First-principles data

β-tin nitride, N-site O (site 2 of 2), substitution level 1/16 / SevenNet-0 (machine-learned potential) / ΔE_sub -2.77 eV
tetragonal tungsten trioxide [#129], O-site P (next to 1 W), -0.8% biaxial strain in the (001) plane, 1/24 doping / PBE (remark: doubtful: it includes the strain energy of another functional's geometry) / ΔE_sub 5.74 eV